Calculated properties

[r2SCAN] monoclinic ordered In0.6Ga0.4 [#15]: bare conduction-electron plasma energy E_p = 6.56 eV, minimum Drude plasma frequency over polarization directions = 5.77 eV, position of the lowest plasmon resonance = 11.93 eV, LSPR quality factor −ε′/ε″ (λ = 633 nm) = 1.3, percentage of solar radiation absorbed by an opaque slab = 17 %, visible light transmittance of a 10 nm film = 12 %
[r2SCAN] orthorhombic Pd3GeBi2 [#36]: occupation n_4d per Pd atom = 9.3, normalized first moment of the occupied Pd 4d projected density of states about E_F = -3.45 eV, occupation n_4s per Ge atom = 1.5, normalized first moment of the occupied Ge 4s projected density of states about E_F = -8.99 eV, occupation n_4p per Ge atom = 2.7, normalized first moment of the occupied Ge 4p projected density of states about E_F = -3.81 eV
[r2SCAN] trigonal AgSeF6 [#149]: real part of the dielectric constant at a wavelength of 633 nm = 0.65, ε_2 at 633 nm = 0.67
[r2SCAN] La2Ga2Al5 [P4/mmm]: color coordinate L* = 85, a* = -2, b* coordinate in CIELAB colour space = -1, C*_ab = 2